Formula & Space group & Case & Theory & Remark & Smallest nearest-neighbour separation between sulfur atoms [angstrom] & Closest S···Rh contact [angstrom] & Smallest nearest-neighbour separation between rhodium atoms [angstrom] \\
\hline
Rh & #225 & randomly placed S atoms on Rh sites, 12.0 defects per 100 lattice sites & PBEsol & many defects may have changed form on relaxing; not fully relaxed & 2.98 & 2.24 & 2.48 \\